Relaxed structures from a DFT study of the aqueous equilibrium [WO3(OH)]⁻ + C4H6O5 ⇌ [WO2(C4H4O5)(OH)]⁻ + H2O; ligand, in any protonation state: L-malate

They can include metastable forms and fragments. Learned potentials proposed many of the starting structures.

A dissolved species (4 C, 5 H, 8 O and 1 W atoms, charge -1, singlet), relaxed in B3LYP-D4 in a continuum of water:
18
pbc="F F F"
W 1.81 0.352 -0.895
O 0.321 1.518 -0.41
C -0.509 1.214 0.686
C -1.731 0.407 0.232
C -1.361 -0.852 -0.502
O -0.223 -1.145 -0.859
O -2.391 -1.643 -0.751
C 0.324 0.428 1.714
O 1.426 -0.032 1.22
O -0.061 0.254 2.87
H -0.861 2.144 1.158
H -2.375 0.148 1.085
H -2.343 1.018 -0.453
O 1.53 0.283 -2.62
O 3.157 1.439 -0.71
O 2.633 -1.386 -0.708
H -2.099 -2.431 -1.252
H 2.754 -1.715 0.196

A dissolved species (4 C, 5 H, 8 O and 1 W atoms, charge -1, singlet), relaxed in B3LYP-D4 in a continuum of water:
18
pbc="F F F"
W -0.526 -0.993 -1.329
O 0.607 -1.332 0.193
C 0.366 -0.61 1.383
C 1.079 0.745 1.348
C 0.765 1.607 0.128
O 1.163 2.781 0.105
O 0.102 1.079 -0.846
C -1.158 -0.442 1.48
O -1.748 -0.632 0.33
O -1.737 -0.136 2.513
H 0.719 -1.193 2.248
H 2.167 0.569 1.354
H 0.845 1.32 2.256
O -1.036 -2.594 -1.704
O -1.891 -0.047 -2.259
O 0.894 -0.896 -2.591
H -2.072 0.878 -2.023
H 1.459 -0.104 -2.588

A dissolved species (4 C, 7 H, 9 O and 1 W atoms, charge -1, singlet), relaxed in B3LYP-D4 in a continuum of water:
21
pbc="F F F"
W -0.686 1.039 1.281
O 0.412 -0.548 1.108
C 1.164 -1.141 0.09
C 0.377 -1.249 -1.226
C -0.155 0.073 -1.752
O -0.595 0.926 -0.884
O -0.186 0.297 -2.969
C 2.528 -0.46 -0.135
O 2.75 0.746 0.362
O 3.401 -1.032 -0.765
H 1.422 -2.165 0.406
H -0.494 -1.898 -1.036
H 0.99 -1.734 -1.996
O -1.216 0.791 2.923
O -2.107 2.259 0.783
O 0.67 2.153 1.408
O -2.367 -0.6 0.799
H -2.161 2.49 -0.158
H 1.973 1.185 0.804
H -2.473 -0.811 -0.143
H -3.248 -0.32 1.098

A dissolved species (4 C, 7 H, 9 O and 1 W atoms, charge -1, singlet), relaxed in B3LYP-D4 in a continuum of water:
21
pbc="F F F"
W 0.992 2.539 -0.136
O 0.782 0.369 0.832
C 0.184 -0.677 0.065
C -0.809 -1.453 0.951
C -1.208 -2.845 0.488
O -1.271 -3.786 1.268
O -1.527 -3.012 -0.783
C -0.454 -0.037 -1.173
O -0.187 1.182 -1.41
O -1.187 -0.739 -1.898
H 0.975 -1.352 -0.303
H -0.352 -1.566 1.942
H -1.734 -0.864 1.076
O 2.05 2.937 1.192
O 2.407 1.64 -1.145
O 0.805 4 -1.061
O -0.737 2.666 0.765
H 1.576 0.048 1.29
H -1.434 -2.142 -1.307
H 2.144 1.182 -1.958
H -1.016 1.91 1.305

A dissolved species (4 C, 5 H, 8 O and 1 W atoms, charge -1, singlet), relaxed in B3LYP-D4 in a continuum of water:
18
pbc="F F F"
W -1.145 2.006 -0.481
O 0.522 1 -0.109
C 0.838 -0.218 -0.735
C 1.215 -1.294 0.279
C 0.101 -1.65 1.23
O -1.083 -1.472 1.011
O 0.548 -2.221 2.352
C -0.337 -0.61 -1.638
O -0.366 -1.647 -2.292
O -1.27 0.298 -1.666
H 1.704 -0.08 -1.407
H 1.497 -2.22 -0.251
H 2.1 -0.978 0.849
O -2.712 1.697 0.214
O -0.502 3.23 0.856
O -1.292 3.036 -1.881
H -0.209 -2.478 2.914
H 0.39 3.6 0.755

A dissolved species (4 C, 5 H, 8 O and 1 W atoms, charge -1, singlet), relaxed in B3LYP-D4 in a continuum of water:
18
pbc="F F F"
W -0.098 0.64 -1.422
O -1.184 -0.368 -0.12
C -0.836 -0.287 1.238
C 0.285 -1.289 1.54
C 1.479 -1.225 0.596
O 2.476 -1.915 0.83
O 1.426 -0.445 -0.445
C -0.367 1.156 1.487
O 0.003 1.757 0.395
O -0.324 1.66 2.606
H -1.704 -0.498 1.88
H -0.125 -2.309 1.467
H 0.653 -1.168 2.571
O 1.16 1.686 -1.98
O -1.619 1.631 -1.966
O -0.173 -0.72 -2.732
H 0.456 -0.758 -3.472
H -1.508 2.452 -2.474

A dissolved species (4 C, 7 H, 9 O and 1 W atoms, charge -1, singlet), relaxed in B3LYP-D4 in a continuum of water:
21
pbc="F F F"
W -0.376 1.375 -0.893
O 0.054 -0.484 -1.145
C 0.513 -1.549 -0.356
C 1.531 -1.087 0.703
C 1.021 -0.008 1.646
O 1.309 -0.04 2.85
O 0.309 0.938 1.128
C -0.623 -2.364 0.291
O -1.818 -1.837 0.4
O -0.39 -3.493 0.702
H 1.024 -2.263 -1.021
H 2.398 -0.669 0.167
H 1.881 -1.951 1.282
O -0.823 1.723 -2.517
O 1.459 1.986 -1.026
O -0.978 2.977 -0.003
O -2.13 0.58 -0.263
H 1.737 2.325 -1.891
H -1.526 3.586 -0.523
H -2.647 1.109 0.362
H -1.925 -0.852 0.105

A dissolved species (4 C, 7 H, 9 O and 1 W atoms, charge -1, singlet), relaxed in B3LYP-D4 in a continuum of water:
21
pbc="F F F"
W -0.58 1.078 -1.432
O -0.345 -0.719 -0.806
C -0.644 -1.166 0.504
C 0.415 -2.102 1.072
C 1.759 -1.507 1.507
O 2.517 -2.258 2.163
O 2.053 -0.306 1.202
C -0.946 0.066 1.372
O -1.011 1.165 0.689
O -1.14 -0.026 2.583
H -1.593 -1.732 0.447
H -0.011 -2.621 1.943
H 0.622 -2.886 0.326
O -2.451 0.986 -1.709
O -0.014 0.856 -3.035
O -0.497 2.977 -1.182
O 1.48 1.211 -0.714
H -2.813 0.811 -2.593
H 1.698 0.567 0.068
H 1.753 2.102 -0.443
H -0.251 3.505 -1.961

A dissolved species with 12 outer waters (4 C, 29 H, 20 O and 1 W atoms, charge -1, singlet), relaxed in B3LYP-D4 in a continuum of water:
54
pbc="F F F"
W 0.458 1.362 -1.287
O -1.177 2.277 -0.736
C -1.826 1.909 0.459
C -2.891 0.845 0.182
C -2.334 -0.345 -0.555
O -1.127 -0.433 -0.857
O -3.184 -1.274 -0.845
C -0.752 1.395 1.425
O 0.39 1.217 0.877
O -0.997 1.153 2.62
H -2.307 2.789 0.913
H -3.349 0.489 1.118
H -3.702 1.276 -0.425
O 0.024 1.015 -2.962
O 1.526 2.736 -1.403
O 1.693 -0.069 -1.003
H -2.769 -2.023 -1.484
H 1.942 -0.397 -0.089
O -1.58 -1.684 2.813
H -1.436 -0.716 2.812
H -2.53 -1.791 2.657
O 1.473 0.247 3.544
H 0.562 0.56 3.33
H 1.439 -0.099 4.448
O 2.242 3.957 1.078
H 2.66 3.248 1.622
H 2.027 3.532 0.223
O 3.403 2.014 2.671
H 2.723 1.41 3.053
H 3.832 2.426 3.436
O 1.634 -2.498 -2.315
H 1.205 -3.098 -1.686
H 1.676 -1.633 -1.842
O 2.282 -1.268 1.305
H 2.049 -0.753 2.109
H 1.507 -1.862 1.169
O -0.073 -2.579 0.695
H -0.308 -1.905 0.027
H -0.638 -2.337 1.47
O -2.283 -2.983 -2.425
H -1.74 -3.644 -1.922
H -1.641 -2.486 -3
O -0.449 -1.612 -3.913
H -0.426 -0.67 -3.64
H 0.331 -1.994 -3.444
O -0.097 4.541 2.408
H 0.732 4.302 1.924
H -0.319 3.75 2.921
O 1.45 2.146 -5.056
H 0.936 1.737 -4.323
H 1.217 1.622 -5.836
O -0.869 -4.692 -0.835
H -0.529 -4.005 -0.207
H -0.08 -5.102 -1.219

A dissolved species with 12 outer waters (4 C, 29 H, 20 O and 1 W atoms, charge -1, singlet), relaxed in B3LYP-D4 in a continuum of water:
54
pbc="F F F"
W 1.323 0.632 -0.771
O -0.107 1.734 0.011
C -0.474 1.55 1.363
C -1.582 0.496 1.477
C -1.215 -0.788 0.788
O -0.163 -0.939 0.157
O -2.084 -1.759 0.878
C 0.788 1.12 2.126
O 1.747 0.757 1.354
O 0.84 1.102 3.362
H -0.84 2.499 1.783
H -1.824 0.281 2.53
H -2.505 0.874 1.011
O 0.519 0.23 -2.286
O 2.466 1.888 -1.196
O 2.457 -0.893 -0.61
H -1.801 -2.531 0.26
H 3.061 -0.988 0.179
O 5.009 1.358 0.179
H 4.777 0.531 0.65
H 4.192 1.59 -0.302
O -2.34 2.585 -1.407
H -1.516 2.252 -0.989
H -2.898 1.779 -1.549
O -3.498 3.845 0.748
H -3.048 4.699 0.823
H -3.08 3.411 -0.037
O 1.305 -1.936 -3.93
H 1.055 -1.121 -3.444
H 0.55 -2.112 -4.513
O 1.267 -3.313 -1.493
H 1.665 -2.549 -1.023
H 1.25 -2.996 -2.425
O 2.452 4.075 0.651
H 2.468 3.329 0.019
H 2.295 3.653 1.509
O -1.344 -3.487 -0.876
H -0.359 -3.485 -1.053
H -1.636 -4.411 -0.887
O 3.116 -0.45 3.922
H 2.31 0.102 3.784
H 2.814 -1.213 4.436
O -1.839 -1.299 -2.679
H -1.746 -2.094 -2.116
H -1.026 -0.778 -2.512
O -4.799 -0.787 0.551
H -5.45 -1.49 0.409
H -3.97 -1.252 0.775
O -3.867 0.35 -1.846
H -3.17 -0.291 -2.13
H -4.235 -0.026 -1.016
O 4.164 -1.042 1.457
H 3.783 -0.879 2.358
H 4.746 -1.812 1.541

A dissolved species with 12 outer waters (4 C, 29 H, 20 O and 1 W atoms, charge -1, singlet), relaxed in B3LYP-D4 in a continuum of water:
54
pbc="F F F"
W -0.057 -2.219 -0.208
O 0.601 -2.619 1.573
C -0.026 -2 2.674
C 0.631 -0.648 2.968
C 0.735 0.231 1.735
O 1.391 1.301 1.793
O 0.154 -0.145 0.666
C -1.506 -1.856 2.299
O -1.75 -2.104 1.054
O -2.368 -1.504 3.11
H 0.048 -2.647 3.562
H 1.642 -0.809 3.371
H 0.064 -0.1 3.738
O -0.202 -3.833 -0.793
O -1.204 -1.311 -1.379
O 1.611 -1.79 -0.975
H -1.89 -0.606 -1.098
H 2.007 -0.876 -0.886
O 2.492 0.745 -0.861
H 2.253 1.128 0.008
H 3.418 0.983 -1.023
O 1.34 0.225 -5.159
H 1.399 1.06 -5.646
H 0.954 0.465 -4.279
O -3.972 0.373 1.75
H -3.489 -0.301 2.277
H -3.88 1.195 2.255
O 3.737 -0.971 -4.613
H 2.898 -0.488 -4.821
H 4.267 -0.344 -4.098
O -1.721 -1.144 5.808
H -0.889 -0.647 5.826
H -1.914 -1.259 4.851
O 0.351 0.806 -2.677
H -0.134 0.023 -2.347
H 1.138 0.863 -2.093
O 2.419 2.187 4.193
H 2.049 1.872 3.334
H 2.469 3.15 4.099
O -2.909 0.516 -0.77
H -2.392 1.357 -0.889
H -3.248 0.499 0.16
O -1.352 2.637 -1.396
H -0.733 2.078 -1.918
H -0.799 2.982 -0.654
O 0.242 3.55 0.672
H 0.697 2.75 1.024
H 0.953 4.11 0.327
O 2.976 -3.157 -3.04
H 3.26 -2.394 -3.593
H 2.487 -2.742 -2.301
O -4.815 0.136 -2.733
H -4.158 0.314 -2.019
H -5.274 0.979 -2.859

A dissolved species with 12 outer waters (4 C, 29 H, 20 O and 1 W atoms, charge -1, singlet), relaxed in B3LYP-D4 in a continuum of water:
54
pbc="F F F"
W -0.607 0.298 0.232
O 0.322 0.128 1.911
C 0.143 1.124 2.893
C 1.122 2.281 2.667
C 1.091 2.846 1.255
O 1.756 3.867 0.989
O 0.383 2.251 0.366
C -1.318 1.59 2.773
O -1.851 1.26 1.63
O -1.893 2.221 3.652
H 0.302 0.694 3.892
H 2.146 1.923 2.859
H 0.929 3.096 3.38
O -1.471 -1.215 0.24
O -1.617 1.244 -1.045
O 0.86 -0.192 -0.837
H -1.489 2.226 -1.266
H 1.525 0.484 -1.222
O -0.428 -3.916 -0.254
H -0.661 -3.961 -1.213
H -0.877 -3.104 0.045
O -2.326 -0.028 -3.381
H -2.749 0.565 -4.02
H -2.132 0.522 -2.587
O -3.304 -2.139 -1.827
H -2.787 -1.889 -1.037
H -3.127 -1.402 -2.451
O 2.003 -2.663 0.093
H 1.75 -1.769 -0.209
H 1.198 -3.201 -0.105
O -1.257 3.728 -1.757
H -1.599 3.869 -2.653
H -0.282 3.884 -1.818
O -1.227 -3.727 -2.889
H -0.657 -2.957 -3.127
H -2.056 -3.291 -2.587
O 1.49 4.019 -1.712
H 1.631 4.09 -0.729
H 1.951 4.773 -2.11
O 2.521 1.47 -1.902
H 2.65 1.222 -2.831
H 2.165 2.393 -1.921
O -1.285 -2.4 2.917
H -1.77 -3.239 2.903
H -1.46 -1.998 2.044
O 2.82 -0.784 4.156
H 3.459 -1.236 4.726
H 2.342 -1.515 3.688
O 0.147 -1.351 -3.389
H 0.445 -1.053 -2.507
H -0.682 -0.843 -3.533
O 1.505 -2.799 2.839
H 1.719 -2.718 1.88
H 0.531 -2.675 2.888
